DFT results

With PET-MAD-S 1.6+D3(BJ) (machine-learned potential), we obtain for cubic perovskite CaCl₃Cs (ε_biax = +1.5% in the (110) plane) an energy relative to the unstrained cell of 2.203 meV/atom and a mean in-plane stress, positive in tension of 0.740 GPa.